Simulation summary

ThNiIrGa$_{2}$ (P4/nmm) / DFT (r2SCAN) / shear elastic modulus 53 GPa